Calculated properties

BaZnS2 (space group R-3m) / PET-OMat-S (machine-learned potential) / bulk modulus B$_{0}$ 25 GPa
MnTa$_{3}$ (space group P4/mmm, tetragonal) / PET-OMAD-S (machine-learned potential) / bulk modulus B$_{0}$ 202 GPa
VNbS$_{5}$ (space group P2$_{1}$/m, monoclinic) / PET-MAD-S 1.6+D3(BJ) (machine-learned potential) / bulk modulus B$_{0}$ 33 GPa
Zr3PdAl3Si2 (space group P-62m) / PET-OMat-S (machine-learned potential) / bulk modulus B$_{0}$ 131 GPa
RuCuP (space group F-43m) / SOGGA / bulk modulus B$_{0}$ 220 GPa
AgScMg$_{4}$ (space group P4/mmm, tetragonal) / HSE06 hybrid DFT / bulk modulus B$_{0}$ 48 GPa
Pb$_{2}$RbCsI$_{6}$ (space group Pmn2$_{1}$, orthorhombic) / DFT (PBEsol) / bulk modulus B$_{0}$ 13 GPa
YKSSe (space group R3m, rhombohedral) / MACE-MPA-0 (machine-learned potential) / bulk modulus B$_{0}$ 36 GPa
NiInSb (space group F$\bar{4}$3m, cubic) / DFT-LDA / bulk modulus B$_{0}$ 105 GPa
W$_{2}$InScO$_{8}$ (space group P$\bar{3}$m1, trigonal) / DFT (PBEsol) / bulk modulus B$_{0}$ 37 GPa
ZnPdTi$_{2}$ (space group I4/mmm, tetragonal) / PET-OMat-S (machine-learned potential) / bulk modulus B$_{0}$ 115 GPa
Mn$_{2}$V (space group I4/mmm, tetragonal) / PET-OMat-S (machine-learned potential) / bulk modulus B$_{0}$ 192 GPa
Ni$_{4}$YGe (space group Cmmm, orthorhombic) / HSE06 hybrid DFT / bulk modulus B$_{0}$ 154 GPa
KIF$_{6}$ (space group R$\bar{3}$, rhombohedral) / DFT (PBEsol) / bulk modulus B$_{0}$ 12 GPa
PbCu$_{2}$GeCl$_{6}$ (space group R$\bar{3}$, rhombohedral) / MACE-MPA-0 (machine-learned potential) / bulk modulus B$_{0}$ 31 GPa
Mg2NiAg3 (space group R-3m) / DFT (PBEsol) / bulk modulus B$_{0}$ 95 GPa